Computed values

Formula	Space group	Method	γ (r2SCAN, with SOC correction if any) [mJ/(mol K²)]	Tc (anisotropic Eliashberg, r2SCAN, any SOC correction included) [K]	Electron-phonon coupling constant	Isotropic Eliashberg Tc [K]	λ × mean-squared phonon energy from r2SCAN (SOC correction included, if any) [meV²]	ω_log (r2SCAN, with any SOC correction) [meV]
Sc₄GeTe₃	Cmmm	Eliashberg theory (on r2SCAN's linear response, with PBEsol's spin-orbit correction)	12.20	0.0	0.27	0.0	106	16.7